## InSb (110) surface, otherwise clean, reaction C2H5* → C2H5(g) (desorption of a radical) at a surface In atom, nothing adsorbed on one neighboring Sb, simulation cell of 1.80 nm²
r2SCAN+rVV10 results
length of the In-C bond before it breaks: 2.19 Å